DFT (PBEsol) predicts that Nb₂VTaSe₁₀ (Pm) (remark: doubtful: the cell and its end members may not have kept one structure) has an energy of mixing from TaNbSe5 and VNbSe5 in the P2/m structure of 3.043 meV/atom.